Computed values

With LAK on r²SCAN geometries, we obtain for a Ga atom (neighbours O at 1.80, 1.86 and 1.98 Å; H at 1.55 Å; nearest metal Zn at 2.77 Å; 1.55 Å from the defect) at an O vacancy holding one H (charge -1; as H on metal; the missing O was bonded to 2 Ga and 1 Zn; nearest metals Ga at 1.6 Å, Zn at 1.6 Å, Ga at 1.9 Å, Zn at 3.6 Å and Ga at 3.8 Å) in amorphous form of InGaZnO4 (remark: such values missed their lab check; a learned potential made the glass; metals trap two of the electrons, and in HSE06 such forms are almost never as stable as charge +1; includes a lasting rearrangement of the glass; the sign means little, as η is near 1) a ⁷¹Ga C_Q of 29.0 MHz and a quadrupole asymmetry parameter η of 0.90.